According to DFT-HSE06, CoCu4Al5(010) surface (C2/m, No. 12) (4.0 Å film) (remark: doubtful: it includes the strain energy of another functional's geometry) has a γ_surf of 1.27 J/m^2.
According to DFT-r2SCAN, the (100) surface of Ca2MoO5 (C2) (12.9 Å film) has a γ_surf of 1.06 J/m^2.
At the PET-OMat-S (machine-learned potential) level, the (100) surface of FePt2Ni6 (C2/m) (7.7 Å film) shows a γ_surf of 2.35 J/m^2.
At the DFT-PBEsol level, VSn2(11-20) surface (P6_422, No. 181) (11.3 Å film) (remark: doubtful) shows a γ_surf of 0.98 J/m^2.
At the optB88-vdW level, Sc3ZnN(10-10) surface (R-3c, No. 167) (3.5 Å film) (remark: doubtful: it includes the strain energy of another functional's geometry) shows a γ_surf of 1.87 J/m^2.
According to LDA+U+SOC, neodymium phosphide(001) surface (Fm-3m, No. 225) (5.8 Å film) (remark: doubtful: it includes the strain energy of another functional's geometry) has a γ_surf of 0.85 J/m^2.
At the HISS+SOC level, the (001) surface of GaNbO4 (P2/c) (7.4 Å film) (remark: doubtful: it includes the strain energy of another functional's geometry) shows a γ_surf of 1.51 J/m^2.
According to DFT-PBEsol, the (101) surface of Sc3GeN (P4/mbm) (5.3 Å film) has a γ_surf of 1.77 J/m^2.
According to mBEEF, Ba2CuO4(001) surface (I4/mmm, No. 139) (19.1 Å film) (remark: doubtful: it includes the strain energy of another functional's geometry) has a γ_surf of 0.33 J/m^2.
At the HSE12s level, ordered AlAs0.4Sb0.6(010) surface (Cm, No. 8) (8.4 Å film) (remark: doubtful: it includes the strain energy of another functional's geometry) shows a γ_surf of 0.67 J/m^2.
According to DFT (LDA), barium disilicide(10-11) surface (P6/mmm, No. 191) (8.7 Å film) (remark: doubtful: it includes the strain energy of another functional's geometry) has a γ_surf of 0.59 J/m^2.
According to GAM, the (110) surface of Cs2Ni3S4 (Fmmm) (10.1 Å film) (remark: doubtful: it includes the strain energy of another functional's geometry) has a γ_surf of 0.58 J/m^2.